First-principles data

Calculations on Mn replacing Si (Mn_Si) in orthorhombic ZnSiN2 (Pna2_1) (1/8 substitution) with PET-OMat-S (machine-learned potential) yield a substitution energy of 3.82 eV.

Calculations on La2Ir4GeAs3 (P-4m2) with optB88-vdW yield a density of states within about 0.4 eV of the Fermi level of 0.566 states/eV per atom.

With DFT-LDA, we obtain for La6PSb5 (C2/m) a density of states within about 0.4 eV of the Fermi level of 0.207 states/eV per atom.

Calculations on V2SiO5 (I4_1/amd) with r2SCAN+D3(BJ) yield a largest spin moment on one atom of 1.670 μB.

With PET-MAD-S 1.6 (machine-learned potential), we obtain for the (100) surface plane of Ti2Pd3 (Cmcm) (7.0 Å thick layer) a surface energy of 1.80 J/m2.

Calculations on the (11-20) surface plane of PtBi2Se (R-3m) (7.9 Å thick layer) with r2SCAN meta-GGA yield a mean distance to the nearest neighbour of 2.742 Å, a distance between the film's outermost nuclei of 6.100 Å and a shortest distance between two atoms of 2.665 Å.

Calculations on Sb replacing Ge (Sb_Ge) (site 2 of 2) in Pd2Ge (P31m) (1/9 substitution) with HSE06 hybrid DFT (remark: doubtful: it includes the strain energy of another functional's geometry) yield a substitution energy of 0.12 eV.

With DFT (PBEsol), we obtain for a neutral Mg monovacancy (V_Mg) (next to 10 Mg and 2 Zr) in Mg14ZrNi (P-6m2) (32-atom supercell, referenced to the pure elements) a formation energy of 1.29 eV.

With DFT (PBEsol), we obtain for Si replacing C (Si_C) (next to 3 Ta and 3 V) in HfTaVC2 (R3m) (1/14 substitution) a substitution energy of 2.82 eV.

Calculations on a neutral Pd monovacancy (V_Pd) (next to 12 Pd) in CaPd7 (Fm-3m) (palladium-rich, 32 atoms/cell) with PET-MAD-S 1.6 (machine-learned potential) yield a formation energy of 2.14 eV.

With DFT (PBEsol), we obtain for the (010) surface of Ti5Ge (Cmmm) (6.4 Å film) a work function of 4.52 eV.

Calculations on a neutral O monovacancy (V_O) (5-fold site) in Sr2ScSbO6 (C2/m) (30-atom supercell, referenced to the pure elements) with r2SCAN meta-GGA yield a formation energy of 4.60 eV.

With TM, we obtain for the (100) surface of NbMoN (P4/nmm) (6.1 Å film) (remark: doubtful: it includes the strain energy of another functional's geometry) a surface energy of 3.44 J/m2.

With MACE-MPA-0 (machine-learned potential), we obtain for Sr2HfTe4 (Pbam) a formation energy of -1.30 eV/atom.

Calculations on In3Te4 (R-3m) with DFT-LDA yield a density of states within about 0.4 eV of the Fermi level of 0.283 states/eV per atom.

With MACE-MPA-0 (machine-learned potential), we obtain for Y2HfO5 (Cmcm) a formation energy of -3.72 eV/atom.

Calculations on Sb replacing Te (Sb_Te) (6-fold site) in Te4O9 (R-3) (1/8 substitution) with TM yield a largest spin moment on one atom of 0.059 μB.

Calculations on Sr2Zn7Al (P-4m2) with DFT (PBEsol) (remark: doubtful: it relaxed to a cell whose proportions differ from the given one's by over 8%) yield a density of states within about 0.4 eV of the Fermi level of 0.474 states/eV per atom.

With HSE06 hybrid DFT, we obtain for the (010) surface plane of MnVSb2O8 (Cmmm) (9.8 Å thick layer) a magnetic moment of 0.50 μB/atom.

Calculations on the (11-20) surface plane of Li2TiN2 (P-3m1) (9.1 Å thick layer) with r2SCAN meta-GGA yield an electron affinity of 2.08 eV.

Calculations on Li3PrSb2 (P-3m1) with HISS yield a density of states within about 0.4 eV of the Fermi level of 0.020 states/eV per atom and a largest spin moment on one atom of 2.013 μB.

With DFT (PBEsol), we obtain for a neutral K-on-Rb antisite (next to 4 Bi, 1 Cs, 3 K and 3 Rb) in CsRb3K2Bi2 (P3m1) (32-atom cell) a density of states within about 0.4 eV of the Fermi level of 0.808 states/eV per atom.

With HSEsol, we obtain for the (010) surface plane of RuSbAs (P2_1/c) (6.4 Å thick layer) an electron affinity of 4.71 eV.

With r2SCAN meta-GGA, we obtain for ZrCo4Au (F-43m) a lattice constant a of 6.859 Å.

Calculations on the (110) surface plane of MgCdSSe (P4/mmm) (8.2 Å thick layer) with HISS yield a computed band gap of 1.07 eV.

With HSE06 hybrid DFT, we obtain for Sc4SbTe3S (Cm) a computed band gap of 0.00 eV.

Calculations on the (110) surface plane of ZrPtZn2 (F-43m) (8.9 Å thick layer) with DFT-LDA (remark: doubtful: it includes the strain energy of another functional's geometry) yield a surface energy of 2.15 J/m2.

With HSE06+D3, we obtain for a free-standing 2D crystal of InSbSeTe2 (R-3m) (1 monolayer) (remark: doubtful) an electron affinity of 4.71 eV.

With HSE06 hybrid DFT, we obtain for a neutral Sc monovacancy (v_Sc) in ScZnVO4 (Imma) (calculated in a cell of 28 atoms) a density of states within about 0.4 eV of the Fermi level of 0.106 states/eV per atom, a spin polarisation near the Fermi level of 100 % and a net spin moment of the cell of 5 μB.

With rVV10, we obtain for a free-standing 2D crystal of Ca2MnBr6 (C2/m) (number of layers: 2) a largest spin moment on one atom of 4.529 μB.

Calculations on PdTe2 (P-3m1) with r2SCAN meta-GGA yield a density of states within about 0.4 eV of the Fermi level of 0.439 states/eV per atom.

With HSE06 hybrid DFT, we obtain for a neutral Ge-on-Ga antisite (Ge_Ga) in ZnGa2GeO6 (P-3m1) (calculated in a cell of 40 atoms) a computed widest gap near the Fermi level of 1.734 eV and a computed gap between filled and empty levels of 0.000 eV.